Computed values

Q: What does DFT (LDA) give for Hf3V2S10 (space group C2/m, no. 12)?
A: The magnetic moment per atom is 0.13 Bohr magnetons per atom.

Task: estimate the DFT-PBEsol result for Zr substituting for Nb (next to 4 Nb and 12 V) in Nb3V8Mo (space group P3m1) (1 in 9).
Answer: N(E) within ~0.4 eV of E_F 0.938 states/eV per atom

Task: estimate the DFT (r2SCAN) result for AgAlTe2 (space group P21/c).
Answer: electron effective mass m* 0.14 m0

Q: What does DFT-PBEsol give for the (010) surface of Fe2Hf3Si4 (space group C2/m) (3.9 Å film)?
A: The work function Φ is 4.45 eV.

Q: What does optB88-vdW give for Ti12Al2SnPb (space group P3m1)?
A: The N(E) within ~0.4 eV of E_F is 1.155 states/eV per atom.

Q: What does hybrid DFT (HSE06) give for the hexagonal K3Bi(0001) surface (space group P63/mmc, no. 194) (thickness t = 16.3 Å)?
A: The computed E_g^dir is 0.608 eV.

Q: What does HISS give for Ni2B2ClF9 (space group P1, no. 1) (near pair) (remark: not the ground state; doubtful: it includes the strain energy of another functional's geometry)?
A: The defect pairing energy (negative when pairing is favourable) is 0.919 eV.

Task: estimate the DFT (r2SCAN) result for the Ti3GaN(101) surface (space group P4/mbm, no. 127) (thickness t = 13.5 Å).
Answer: work function Φ 3.33 eV

Task: estimate the DFT (r2SCAN) result for SnBGe10 (space group P1, no. 1) (intermediate pair configuration) (remark: doubtful).
Answer: defect pairing energy (negative when pairing is favourable) 0.043 eV

Q: What does GAM give for a (001) film of MgIn8 (~10 Å thick, outermost In replaced by Al) (remark: doubtful)?
A: The N(E) within ~0.2 eV of E_F is 0.394 states/eV per atom.

Task: estimate the BEEF-vdW result for the Mg8Rh2Au(001) surface (space group C2/m, no. 12) (thickness t = 12.4 Å) (remark: doubtful).
Answer: N(E) within ~0.2 eV of E_F 0.369 states/eV per atom

Q: What does DFT-PBEsol give for the Ca3Zn2Ga(110) surface (space group P4/mmm, no. 123) (thickness t = 7.6 Å)?
A: The work function Φ is 3.21 eV.

Q: What does rVV10 give for a sheet of W3Mo2S5Se5 (space group Cm, no. 8) (1 monolayer)?
A: The electron effective mass m* is 0.46 m0.

Task: estimate the DFT-PBEsol result for a neutral Ti vacancy (next to 1 C and 5 N) in Ti4CrCN4 (space group C2/m) (30-atom cell, from the pure elements) (remark: not the ground state).
Answer: ΔE_f 3.99 eV

Q: What does MACE-MPA-0 (machine-learned potential) give for the Ta2SnO6(110) surface (space group C2/m, no. 12) (thickness t = 3.5 Å) (remark: doubtful: the cell's symmetry or starting geometry may have kept it from a lower structure)?
A: The surface energy γ is 0.60 J m-2.

Q: What does DFT (r2SCAN) give for a Cu-on-Ag substitution in AgNO3 (space group R-3c, no. 167) (1 out of 6)?
A: The unit-cell edge length a is 5.074 Å, the unit-cell edge length c is 16.75 Å, the mean distance between the dopant and its 6 nearest neighbours is 2.185 Å and the volume change per atom is -4.856 %.

Q: What does DFT-PBEsol give for a Cu-on-Mg substitution in ordered Mg0.25Zn0.75O (space group Cmcm, no. 63) (1 out of 4)?
A: The net spin magnetic moment per cell is 1 Bohr magnetons and the maximum local spin moment is 0.562 Bohr magnetons.

Task: estimate the hybrid DFT (HSE06) result for CoAgCu (space group P2/m, no. 10).
Answer: computed VBM–CBM gap 0.00 eV

Q: What does BEEF-vdW give for TiWRh3Co3 (space group P-4m2, no. 115)?
A: The N(E) within ~0.4 eV of E_F is 0.870 states/eV per atom.

Task: estimate the r2SCAN+D3(BJ) result for the Ta2Ru(110) surface (space group P4/mmm, no. 123) (thickness t = 4.5 Å).
Answer: work function Φ 4.52 eV

Task: estimate the DFT-PBEsol result for I substituting for Se (site 2 of 2) in Cu2CdSnSSe3 (space group Cm) (1 in 12).
Answer: substitution energy 0.63 eV

Q: What does hybrid DFT (HSE06) give for the (11-20) surface of LaNiSi2 (space group R-3m) (5.9 Å film) (remark: doubtful)?
A: The N(E) within ~0.2 eV of E_F is 0.399 states/eV per atom.

Q: What does r2SCAN+SOC give for a Ge-on-Al substitution in Hf3Rh2Al3 (space group P-62m, no. 189) (1 out of 9) (remark: doubtful: it includes the strain energy of another functional's geometry)?
A: The substitution energy is -0.06 eV.

Task: estimate the HSE12 result for NbMoN2 (space group P-31m, no. 162).
Answer: computed VBM–CBM gap 0.00 eV

Q: What does HSEsol give for the (101) surface of CoGe2 (space group I4/mcm) (9.4 Å film)?
A: The work function Φ is 4.73 eV.

Task: estimate the DFT-PBEsol result for a Cu-on-Ni substitution (next to 8 Ni and 4 Ti) in TiNi6Ge (space group P4/mmm, no. 123) (1 out of 24).
Answer: unit-cell edge length a 3.562 Å, unit-cell edge length c 7.025 Å, mean distance between the dopant and its 12 nearest neighbours 2.525 Å and volume change per atom 0.353 %

Q: What does r2SCAN+SOC give for the (100) surface of NaPrTiO4 (space group P4/nmm) (3.7 Å film) (remark: doubtful: it includes the strain energy of another functional's geometry)?
A: The surface energy γ is 0.71 J m-2.

Q: What does DFT (r2SCAN) give for a Li-on-Ag substitution in PdAg3 (space group P63/mmc, no. 194) (1 out of 18)?
A: The N(E) within ~0.4 eV of E_F is 0.263 states/eV per atom.

Task: estimate the DFT-PBEsol result for a neutral Mn-on-Cr antisite in a sheet of CrMnSe4 (supercell size: 36 atoms).
Answer: work function Φ 5.25 eV

Task: estimate the DFT (LDA) result for the YNiAl3(010) surface (space group Pnma, no. 62) (thickness t = 4.0 Å).
Answer: work function Φ 3.90 eV

Q: What does vdW-DF2 give for the CoCu2Al(11-20) surface (space group R3m, no. 160) (thickness t = 7.8 Å)?
A: The N(E) within ~0.2 eV of E_F is 0.719 states/eV per atom, the degree of spin polarisation around E_F is -35.02 % and the maximum local spin moment is 1.286 Bohr magnetons.

Task: estimate the DFT-PBEsol result for Na substituting for Ag in chalcopyrite AgInSe2 (space group I-42d) (1 in 8) (remark: doubtful: it includes the strain energy of another functional's geometry).
Answer: substitution energy -1.46 eV